First-principles data

DFT (PBE) run on monoclinic CoNiGeSi (P21, no. 4), +2.4% uniaxial strain along [100] finished: longest distance from Co to its first shell of neighbours = 2.903 Å, mean transverse strain = -0.795 %
DFT (PBEsol) run on orthorhombic Y3Hf3CoHg2 (Amm2, no. 38) finished: longest distance from Co to its first shell of neighbours = 2.937 Å
DFT (PBEsol) run on orthorhombic FeCoB2 (Pmn21, no. 31), +1.5% biaxial strain in the (010) plane finished: longest distance from Co to its first shell of neighbours = 2.128 Å, strain normal to the (010) plane = -1.721 %
DFT-LDA run on monoclinic Fe5Co3B4 (Cm, no. 8), -0.8% biaxial strain in the (010) plane finished: longest distance from Co to its first shell of neighbours = 2.618 Å, strain normal to the (010) plane = 0.830 %
DFT (PBEsol) run on MnCoB2 (Pmn21), -1% uniaxial strain along [100] finished: longest distance from Co to its first shell of neighbours = 2.115 Å, mean transverse strain = 0.339 %
DFT (PBEsol) run on orthorhombic MnCoPt2 (Pmmm, no. 47), -2.4% uniaxial strain along [100] finished: longest distance from Co to its first shell of neighbours = 2.694 Å, mean transverse strain = 0.586 %
DFT (PBE) run on Sc3CoC4 (Immm), +1% biaxial strain in the (001) plane finished: longest distance from Co to its first shell of neighbours = 2.073 Å, strain normal to the (001) plane = -0.532 %
DFT (PBE) run on Ce2CoAgIn (Pmc21) finished: longest distance from Co to its first shell of neighbours = 2.862 Å